Calculations on an interfacial O-vacancy–NH complex at the monoclinic HfO₂(001)/amorphous SiO₂ interface (0.7 Å into the monoclinic HfO2 from interface 1) with TASK (remark: one site in one model; one charge is only metastable; the passivant doesn't stay bonded at the defect; includes a wider rearrangement of the stack; the same calculation in HSE06 missed its lab check) yield a +6/+5 transition energy with respect to the valence-band top of monoclinic HfO₂ of -0.25 eV.